Computed values

r2SCAN gives Ge_Ga substitutional defect at a 30° Shockley partial with Ga core in GaAs in F-43m (Burgers vector 1/6⟨112⟩, line along ⟨110⟩, glide plane (111), core structure: glide set, with its core atoms paired along the line, one defect per 16.0 Å of line) a distance from Ge to its nearest atom (at the core, charge +1) of 2.42 Å, a Löwdin charge of Ge (at the core, charge +1) of 0.15 e, a distance of its best site from the core's centre (charge +1) of 0.8 Å and an excess Voronoi volume of its best site in the clean core (charge +1) of -1.0 %.